TASK run on Cd3Hg3S4Se2 [P1], 1 + 1 superlattice finished: harmonic mean of the directional hole effective masses = 0.257 m_0, median optical transition energy = 5.220 eV
WC run on BiSbNb2O8 [Cm], 1 + 1 superlattice (remark: doubtful) finished: harmonic mean of the directional hole effective masses = 2.180 m_0
GGA-PBEsol run on BeHgSi2As4 [I-4] finished: harmonic mean of the directional hole effective masses = 0.160 m_0
r2SCAN meta-GGA run on Sc3InS6 [R3] finished: harmonic mean of the directional hole effective masses = 0.537 m_0
GGA-PBEsol run on CsRbMg2Sb2 [P4mm] finished: harmonic mean of the directional hole effective masses = 0.473 m_0, GH = 12.55 GPa, Hill-averaged Young's modulus = 31.16 GPa, C11 = 49.02 GPa, C12 = 7.18 GPa, C13 = 11.93 GPa
TPSS run on hexagonal lutetia finished: harmonic mean of the directional hole effective masses = 0.793 m_0
LDA (VWN) run on LiLuPdSi [F-43m] finished: harmonic mean of the directional hole effective masses = 0.252 m_0
DFT-LDA run on BaSrMg2P2H2 [P3m1], 1 + 1 superlattice finished: harmonic mean of the directional hole effective masses = 0.482 m_0
r2SCAN+D3(BJ) run on mercury(II) cyanamide [R-3m] (remark: doubtful) finished: harmonic mean of the directional hole effective masses = 0.690 m_0
optB88-vdW run on LN-type zinc metastannate (remark: doubtful) finished: harmonic mean of the directional hole effective masses = 2.677 m_0
r2SCAN meta-GGA run on chalcopyrite magnesium silicon arsenide finished: harmonic mean of the directional hole effective masses = 0.266 m_0
HSE06 hybrid DFT run on silver aluminium sulfide [P3m1] finished: harmonic mean of the directional hole effective masses = 0.668 m_0
SCAN run on Zn2SnGeAs4 [I-4], 1 + 1 superlattice (remark: doubtful: the gap is so narrow that the bands may be inverted) finished: harmonic mean of the directional hole effective masses = 0.051 m_0
r2SCAN meta-GGA run on CsRbHfF4Br2 [Cm], 1 + 1 superlattice (remark: doubtful) finished: harmonic mean of the directional hole effective masses = 4.190 m_0
OFR2 run on CsRb2Au3As2 [R-3m] finished: harmonic mean of the directional hole effective masses = 0.620 m_0
MGGAC run on B2AsP [P-4m2], 4 + 4 superlattice finished: harmonic mean of the directional hole effective masses = 0.288 m_0, median optical transition energy = 6.770 eV
TASK run on LuHBr2 [P63/mmc] finished: harmonic mean of the directional hole effective masses = 1.440 m_0
GGA-PBEsol run on Cs2Au2TeSe [C2/m], 2 + 2 superlattice finished: harmonic mean of the directional hole effective masses = 0.673 m_0
r2SCAN meta-GGA run on SrYO2I [I4mm] finished: harmonic mean of the directional hole effective masses = 2.889 m_0
r2SCAN meta-GGA run on aluminium niobate [Fd-3m] finished: harmonic mean of the directional hole effective masses = 1.727 m_0
HLE17 run on CaCdSi2O6 [P4/mmm], 1 + 1 superlattice (remark: doubtful) finished: harmonic mean of the directional hole effective masses = 1.295 m_0
GGA-PBEsol run on Ca2Pb4Te3Se3 [Pmmm], 1 + 1 superlattice finished: harmonic mean of the directional hole effective masses = 0.176 m_0
r2SCAN meta-GGA run on BaSrSe4Te2 [P21], 2 + 2 superlattice finished: harmonic mean of the directional hole effective masses = 0.898 m_0
MVS run on Ga4PN2Sb [I-4] (remark: doubtful) finished: harmonic mean of the directional hole effective masses = 0.453 m_0